Calculated properties

According to DFT-PBEsol, NbVO4 [Pmn21] (2 + 2 superlattice) has a volume of 10.8 Å³ per atom.

According to DFT (LDA), Zn2SeS [P3m1] (4 + 4 superlattice) has a volume of 20.2 Å³ per atom.